Simulation summary

formula; symmetry; method; remark; γ_surf [J m-2]
rock-salt HgTe (311); Fm3̄m; r2SCAN+rVV10; perhaps lowered by a distortion; 0.39